Fe6Pd3PtNi4 (P1) by HSE03 -> theoretical energy gap 0.00 eV